Calculated properties

* La3Ni2N3P2 [I4/mmm], (100) surface, 3.8 Å film: vdW-DF3-opt2 electronic DOS in a window of about ±0.2 eV centered on the Fermi energy 0.558 states/eV per atom
* (11-20) theta-tantalum nitride surface [P-6m2, no. 187], t_film = 4.4 Å: DFT (PBEsol) WF 4.22 eV [measured: TaN (phase not stated): work function = 4.3 eV (film, approximate, gate metal)]
* trigonal barium cobalt tantalate [P-3m1, no. 164], Zr substituting for Ta (Zr_Ta), substitution level 1/4: r²SCAN+rVV10 net spin magnetisation per cell 7 μB, largest single-site spin moment (m_max) 2.929 μB
* orthorhombic B3RhW3 [Cmcm, no. 63], S substituting for B (S_B) (next to 2 B), substitution level 1/18: r2SCAN meta-GGA substitution energy E_sub 4.09 eV